1. Er2Ba3O6 (R-3c, #167): a search for other structures (r2SCAN, from learned potentials' guesses) ΔE from this crystal to the lowest-energy alternative found by structure search 56 meV/atom
2. NbFeI6 (C2, #5): r2SCAN+U theoretical E_gap 0.00 eV
3. Mo2Zr3Ge3B (P63/mcm, #193): a learned potential, which relaxed it where DFT didn't MLIP equilibrium volume V0 15.86 Å^3/atom, ΔEf (MLIP-only relaxation) -0.699 eV per atom, energy above hull after MLIP-only relaxation 23 meV/atom
4. BaAc2Cu2O6 (I4/mmm): r2SCAN largest atom-resolved magnetic moment 0.49 μB, spontaneous magnetization 0.00 T, E(lowest non-FM order) − E(FM) -67 meV per magnetic atom
5. Ni2MgH6 (P6/mmm, #191): the learned potential PET-OMATPES, at its own relaxed structure and not DFT's V0 (MLIP-relaxed structure) 7.11 Å^3/atom, formation energy ΔEf with structures relaxed and evaluated by a machine-learned interatomic potential -0.044 eV per atom, ΔE_MLIP vs. competing phases (all phases MLIP-relaxed) 89 meV/atom
6. BiCoTi (F-43m, #216): r2SCAN+rVV10 density 9.88 g cm⁻³, formation energy with respect to competing phases -17 meV/atom, atomization energy per atom 4.44 eV per atom
7. Mg2Zr5Pt (I4/mcm): r2SCAN theoretical E_gap 0.00 eV
8. MoFe15O24 (P3m1, #156): r2SCAN+U density 5.00 g cm⁻³, formation energy with respect to competing phases 53 meV/atom